Simulation summary

Crystal, Symmetry, Case, Functional, Result
LaRhAsO, P4/nmm, "lead substitutional on arsenic, 1 of 8 replaced", r2SCAN, substitution energy 1.15 eV
Ta₄CoAl, P4/mcc, -, PBEsol, volume 16.1 Å³/atom